Computed values

a Si vacancy near the interface of SiO2 on 4H-SiC(11-20) (0.7 Å into the 4H-SiC from interface 2, at a site bonded to 3 C + 1 O, Fermi level at the VBM of 4H-SiC, against Si) was studied in HSE (remark: one site in one model; the defect moves or rebonds away from this site; includes a wider rearrangement of the stack; probably a metastable form; not checked against measurements), where its formation energy for a defect charge of -2 equals 8.89 eV.
the protonolysis reaction Zn(C2H5)2(g) + HCl(g) → Zn(C2H5)Cl(g) + C2H6(g) was studied in CCSD(T)//ωB97X-D3(BJ) (remark: the same calculation in ωB97M-V missed its lab check on activation energies; its basis overbinds saddles with such heavy atoms, so the barrier is probably too low), where its H(TS) − H(separated reactants) at 298 K on the singlet (S = 0) surface equals 22.5 kJ/mol.
Within HSE, a Na-on-In substitution (Na_In) in bixbyite indium oxide (on the 24d site with 6 O neighbours at a mean 2.19 Å) is found to have a minimum Na–O interatomic distance in charge state -2 of 2.25 Å and a Na dopant offset from the lattice site at q = -2 of 0.00 Å.
Within PBEsol on r2SCAN geometries, one impact of a neutral 35 eV Ar atom on HfO2(-111) (monoclinic, clean surface) (incident along the normal, aimed at a point 0.1 Å from the highest Hf atom, on a line that passes 1.69 Å from O at the top and 0.10 Å from Hf 0.9 Å below the top, slab at 0 K, at the moment of the greatest force on the projectile) (remark: not checked against measurements; one trajectory, not a mean) is found to have a potential energy referenced to the undisturbed surface and a distant projectile of 27.83 eV.